When Ge substituting for Nb in cubic perovskite BaNbO3 in Pm-3m (12.5% Ge) is calculated with HSE12s, the density of states within about 0.4 eV of the Fermi energy is 0.220 states/eV per atom.
We ran DFT-r2SCAN on neutral interstitial N (N_i) in ScPd5In2 in I4/mmm (32-atom cell) and found that its maximum change in position of a host atom is 0.187 Å.
We ran vdW-DF2 on neutral Zn on the Sc site (Zn_Sc) in CaSc2Zn9 in C2/m (36-atom cell) and found that its density of states within about 0.4 eV of the Fermi energy is 0.542 states/eV per atom.
When the (010) surface of Mg2Zn3SSe4 in Cm (8.1 Å film) is calculated with DFT-PBEsol, the EA is 3.7 eV.
We ran DFT-r2SCAN on La4Te2SeS5 in P1 and found that its ⟨d_NN⟩ for Te is 2.836 Å.
When a neutral O vacancy defect (Va_O) (next to 1 V) in SrV2O5 in P21/m (32-atom cell) is calculated with DFT-r2SCAN, the net spin magnetic moment per cell is 2 μ_B and the maximum spin magnetic moment on a single atom is 1.864 μ_B.
We ran DFT (LDA) on the (100) surface of NbPd in C2/m (4.5 Å film) (remark: doubtful: it includes the strain energy of another functional's geometry) and found that its E_surf is 2.1 J/m2.
We ran DFT-r2SCAN on Pt incorporated on the Au sublattice (Pt_Au) (next to 10 Au and 2 Ni) in NiAu7 in Fm-3m (1 in 28) and found that its unit cell dimension a is 8.104 Å, its average distance from the impurity site to the 12 nearest atoms is 2.842 Å and its relative variation of the volume per atom is -0.491 %.
When Pt substituting for Pd in Y3Ir2Pd in C2/m (1 in 4) is calculated with DFT-HSE06, the density of states within about 0.4 eV of the Fermi energy is 0.343 states/eV per atom.
We ran DFT-r2SCAN on the (11-20) surface of Eu2O2S in P-3m1 (3.8 Å film) and found that its net magnetization is 2.4 μB per atom.
We ran WC on MgZrTiO5 in Cmc21 and found that its calculated widest band gap in the vicinity of the Fermi level is 3.306 eV and its calculated E_gap (HOMO-LUMO) is 3.306 eV.
When a neutral vanadium vacancy defect (Va_V) in K2VFCl4 in P4/mmm (32-atom cell) is calculated with vdW-DF-cx, the density of states within about 0.4 eV of the Fermi energy is 0.448 states/eV per atom, the DOS spin polarization near E_F is 68.36 %, the net spin magnetic moment per cell is 3.145 μ_B and the maximum spin magnetic moment on a single atom is 1.087 μ_B.